Simulation summary

Q: What does DFT-LDA give for germanium on the tin site in SnIr2Ba2Si (P4mm) (1 in 4) (remark: doubtful: it includes the strain energy of another functional's geometry)?
A: The substitution energy is -0.4 eV.

Q: What does r2SCAN meta-GGA give for zirconium on the yttrium site (10-fold site) in NiY2Ge6 (Pm) (1 in 8)?
A: The substitution energy is 0.6 eV.